First-principles data

Crystal  Symmetry  System  Method  Remark  Result  observed
BiAsS  Pnma  -  DFT (r2SCAN)  -  DOS within ~0.4 eV of E$_{F}$ 0.069 states/eV per atom  -
NbS$_{3}$-I  P-1  (001) in-plane biaxial strain of +1.6%, no out-of-plane cell relaxation  rev-vdW-DF2  -  elastic strain energy 4.576 meV atom⁻¹; avg. in-plane stress (+ = tension) 2.612 GPa  -
rhombohedral FeNiF$_{6}$  R-3  at 2 GPa  hybrid DFT (HSE06)  doubtful: the run may have ended in a false, metastable or unconverged electronic or spin state  largest local spin magnetic moment μ$_{spin}$ 4.174 μB  -
orthorhombic Nb$_{3}$Ru  Cmcm  under biaxial strain of +1% in the (001) plane  r2SCAN+rVV10  -  DOS within ~0.2 eV of E$_{F}$ 0.563 states/eV per atom  -
Hf4RuRh  P4/mmm  -  PET-OMat-S (machine-learned potential)  without LO-TO splitting  highest-frequency Γ mode without LO–TO splitting 174 1/cm  -
Sc5Co4Si  P4/mmm  -  hybrid DFT (HSE06)  -  frequency of the lowest Γ-point optical mode (negative values denote imaginary frequencies) 80.56 1/cm  -
orthorhombic NbWAgCu  Pmm2  -  DFT (PBEsol)  -  ΔH$_{f}$ 0.39 eV/atom  -
hexagonal UAu$_{2}$  P6/mmm  -  DFT (r2SCAN)  not the ground state; doubtful: it relaxed to a cell whose proportions differ from the given one's by over 8%; without LO-TO splitting  highest-frequency Γ mode without LO–TO splitting 147 1/cm  -
trigonal NaLiZnO$_{2}$  P3m1  uniaxial strain ∥ [0001]: -1.2%  HSEsol  -  computed minimum direct energy gap 3.291 eV; directionally averaged hole effective mass (harmonic mean) 1.176 m0  -
Na2H4InO4F  P4/nmm  -  GW (G0W0@r2SCAN)  -  computed E$_{gap}$ 6.24 eV  -
W2O5  C2/c  -2% biaxial strain in the (001) plane  hybrid DFT (HSE06)  -  elastic strain energy 10.96 meV atom⁻¹; avg. in-plane stress (+ = tension) -7.296 GPa  -
GaAlTe2  P-6m2  -  r2SCAN+D3(BJ)  -  computed minimum direct energy gap 1.435 eV  -
orthorhombic HfTi$_{3}$Si$_{4}$  Pmmm  -  PET-MAD-S 1.6 (machine-learned potential)  -  volume 15.2 Å³ per atom  -
tetragonal MnNi$_{5}$Cu$_{2}$  I4/mmm  at 12 GPa  DFT (PBEsol)  -  volume 10.2 Å³ per atom  -
CoPd2CuSn4  P3m1  -  r2SCAN+rVV10  -  DOS within ~0.2 eV of E$_{F}$ 0.526 states/eV per atom  -
α-B  R-3m  -1.6% uniaxial strain along [11-20]  DFT (PBEsol)  doubtful  electron effective mass m* 0.68 m0  unstrained B (β-rhombohedral, R-3m): electron mass 4.5 m_e